Simulation summary

## Rh-In-Sn compound RhInSn2 (space group No. 63)
r²SCAN results
states at Fermi level with spin-orbit coupling: 0.36 per eV per atom

## MnCr2Te6 (manganese chromium telluride) (space group No. 12)
r²SCAN+rVV10 results
states at Fermi level with spin-orbit coupling: 0.34 per eV per atom

## V-Ru-Ir compound V5Ru2Ir (space group No. 139)
r²SCAN results
states at Fermi level with spin-orbit coupling: 0.91 per eV per atom
cohesive energy with spin-orbit coupling: 5.62 eV/atom

## Y2Ir4CuSi3 (yttrium iridium copper silicide) (space group No. 115)
r²SCAN results
states at Fermi level with spin-orbit coupling: 0.54 per eV per atom
cohesive energy with spin-orbit coupling: 6.14 eV/atom

## Cu-Au-Ga compound CuAu14Ga (space group No. 38)
r²SCAN results
states at Fermi level with spin-orbit coupling: 0.31 per eV per atom

## Hf6FeSe2 (space group P-62m)
r²SCAN results
states at Fermi level with spin-orbit coupling: 0.47 per eV per atom

## La6AuN (lanthanum gold nitride) (space group No. 148)
r²SCAN results
states at Fermi level with spin-orbit coupling: 0.74 per eV per atom

## Sc-Sn compound ScSn (space group No. 63)
r²SCAN results
states at Fermi level with spin-orbit coupling: 0.57 per eV per atom

## Y2ScRhPd2Sn3 (space group Amm2)
r²SCAN results
states at Fermi level with spin-orbit coupling: 0.37 per eV per atom

## Y-Mg-Au compound YMg11Au (space group No. 12)
r²SCAN results
states at Fermi level with spin-orbit coupling: 0.36 per eV per atom

## Au8InSb2 (gold indium antimonide) (space group No. 2)
r²SCAN results
states at Fermi level with spin-orbit coupling: 0.32 per eV per atom

## ScHfFe2Al4 (space group Pm)
r²SCAN results
states at Fermi level with spin-orbit coupling: 0.51 per eV per atom
cohesive energy with spin-orbit coupling: 4.53 eV/atom